Calculated properties

M-phase (P21/c) Hf0.5Zr0.5O2 (001) film with 8 layers of metal ions and vacuum on both sides, Hf and Zr alternating plane by plane, 2 surface O swapped for 2 F apiece on each side of a cell of area 27 Å²
functional: r2SCAN+rVV10
remark: not checked against measurements
cation Bader charge averaged over cation layer 7 (layer 1 at the face with the higher vacuum level): 2.66 e
cation Bader charge averaged over cation layer 8 (layer 1 at the face with the higher vacuum level): 2.76 e

freestanding (101)-oriented HfO2 thin film 8 cation layers thick, cut from the ferroelectric orthorhombic Pca2_1 phase, c as the polar axis, unpassivated
functional: r2SCAN+rVV10
remark: not checked against measurements; it may have no barrier to the lower form; only metastable
average cation Bader charge in cation layer 7 (counted from the positive polar surface): 2.64 e
average cation Bader charge in cation layer 8 (counted from the positive polar surface): 2.59 e

freestanding (011)-oriented ZrO2 thin film 12 cation layers thick, cut from the ferroelectric orthorhombic Pca2_1 phase, without surface passivation, polar axis along [001], surfaces designated by the film's polarization as cut
functional: r2SCAN+rVV10
remark: not checked against measurements; the film left that phase as it relaxed, and what it became depends on the search
average cation Bader charge in cation layer 7 (counted from the positive polar surface): 2.67 e
average cation Bader charge in cation layer 8 (counted from the positive polar surface): 2.67 e
average cation Bader charge in cation layer 9 (counted from the positive polar surface): 2.67 e
average cation Bader charge in cation layer 10 (counted from the positive polar surface): 2.66 e
average cation Bader charge in cation layer 11 (counted from the positive polar surface): 2.64 e
average cation Bader charge in cation layer 12 (counted from the positive polar surface): 2.62 e